Calculated properties

Within DD-RSH-CAM, the Ru(Ga) defect in Ga₃AlP₄ in P-43m, no. 215 (an ordered alloy) is found to have a highest stable charge of 1 e and a lowest stable charge of -2 e.
The O(As) defect in Ga₇AlAs₈ in F-43m, no. 216 (an ordered alloy, on the 16e site with 1 Al + 3 Ga neighbours at a mean 2.45 Å) was studied in r2SCAN with HSE06 band edges (remark: a further charge may be stable; this method missed its lab check), where its highest stable charge equals 1 e and its lowest stable charge equals -1 e.
Within hybrid DFT (HSE06), the Ta(Zn) defect in Zn₄SeS₃ in P-43m, no. 215 (an ordered alloy) is found to have a highest stable charge of 3 e.
Within r2SCAN with HSE06 band edges, the Auᵢ defect in bromellite (BeO) (remark: a lower state may be missing; a charge may not be stable; a further charge may be stable; the carriers may be the host's own) is found to have a highest stable charge of 4 e.
Within hybrid DFT (HSE06), the Ni(Zn) defect in zinc blende ZnS in F-43m, no. 216 (remark: this method missed its lab check) is found to have a highest stable charge of 0.00 e and a lowest stable charge of -1 e.
The Au(Zn) defect in MgZn₃Se₄ in P-43m, no. 215 (an ordered alloy) was studied in hybrid DFT (HSE06) (remark: a lower state may be missing; a further charge may be stable), where its highest stable charge equals 1 e and its lowest stable charge equals -1 e.
Within r2SCAN with HSE06 band edges, the Ca(Al) defect in GaAl₃P₄ in P-43m, no. 215 (an ordered alloy) (remark: a further charge may be stable; this method missed its lab check) is found to have a highest stable charge of 0.00 e and a lowest stable charge of -1 e.
Within hybrid DFT (HSE06), Na on Al's site in InAl3P4 in P-43m (an ordered alloy) (remark: a charge may not be stable) is found to have a highest stable charge of 4 e.
Pt on Mg's site in MgZnSe2 in P-4m2 (an ordered alloy) was studied in r2SCAN+rVV10 with HSE06 band edges (remark: a charge may not be stable), where its highest stable charge equals 2 e.
Within DD-RSH-CAM, the Rh(Zn) defect in ZnSe is found to have a highest stable charge of 1 e and a lowest stable charge of -1 e.
The B(Sn) defect in inverse spinel Zn₂SnO₄ in P4₁22, no. 91 was studied in hybrid DFT (HSE06) (remark: the carriers may be the host's own; a charge may not be stable; not checked against measurements), where its highest stable charge equals 3 e.
Within DD-RSH-CAM, Cu on Al's site in Al2SbAs in P-4m2 (an ordered alloy) (remark: this method missed its lab check) is found to have a highest stable charge of 0.00 e and a lowest stable charge of -2 e.